crystal & case & theory & remark & top of the slab's occupied states referenced to vacuum before the step [eV] & slab ε$_{LUMO}$ referenced to the vacuum level (before reaction) [eV] \\
\hline
bare Si(100), with buckled dimers (p(2×2)) & reaction SiCl4 → SiCl3* + Cl* (dissociative adsorption), cell area 1.18 nm² & r2SCAN+rVV10 & its k-points omit Γ, so the gap may be too wide & -5.35 & -4.90 \\